DFT results

| Crystal | Space group | Case | Theory | Result |
|---|---|---|---|---|
| Cr$_3$Ge | Pm$\bar{3}$n, #223 | - | BEEF-vdW | D(E) averaged from about 0.4 eV below to about 0.4 eV above E$_F$ 0.799 states/eV per atom |
| GeSiC3 | R-3m | - | DFT (PBEsol) | D(E) averaged from about 0.4 eV below to about 0.4 eV above E$_F$ 0.051 states/eV per atom |
| CaMg2Cu4 | I4/mmm | - | hybrid DFT (HSE06) | D(E) averaged from about 0.4 eV below to about 0.4 eV above E$_F$ 0.327 states/eV per atom |
| Hf2Ge | I4/mcm | Ir substituting for Hf, 1 in 16 | TM | D(E) averaged from about 0.4 eV below to about 0.4 eV above E$_F$ 0.510 states/eV per atom |
| gamma′-Fe$_3$PtN | - | carbon atom occupying a nitrogen lattice site (C$_{N}$), 12.5% C-doped | DFT (PBEsol) | D(E) averaged from about 0.4 eV below to about 0.4 eV above E$_F$ 0.873 states/eV per atom; spin polarisation near the Fermi level -51.40 %; total magnetization of the cell 63.55 Bohr magnetons; largest single-site spin moment (m$_{max}$) 2.315 Bohr magnetons |
| TiTa$_4$Mo | P$\bar{1}$, #2 | - | BLYP | D(E) averaged from about 0.4 eV below to about 0.4 eV above E$_F$ 1.185 states/eV per atom |
| ordered TaWS$_{1.5}$Se$_{2.5}$ | Pm, #6 | neutral tantalum vacancy (V$_{Ta}$) (site 1 of 2), 24-atom supercell | HSE06+D3(BJ) | D(E) averaged from about 0.4 eV below to about 0.4 eV above E$_F$ 0.203 states/eV per atom |
| InGa$_3$NAs$_3$ | Pm, #6 | - | DFT (r2SCAN) | D(E) averaged from about 0.4 eV below to about 0.4 eV above E$_F$ 0.042 states/eV per atom |
| Hf$_4$Zr$_{11}$MoC$_8$N$_8$ | Fmm2, #42 | - | rVV10 | D(E) averaged from about 0.4 eV below to about 0.4 eV above E$_F$ 0.268 states/eV per atom |
| Ba2AuCu | Pmc21 | Pd substituting for Au, 1 in 8 | optPBE-vdW | D(E) averaged from about 0.4 eV below to about 0.4 eV above E$_F$ 0.670 states/eV per atom |
| TaN | P$\bar{6}$2m, #189 | - | TM | D(E) averaged from about 0.4 eV below to about 0.4 eV above E$_F$ 0.107 states/eV per atom |
| G-phase MnAl$_{12}$ | - | - | DFT-LDA | D(E) averaged from about 0.4 eV below to about 0.4 eV above E$_F$ 0.297 states/eV per atom |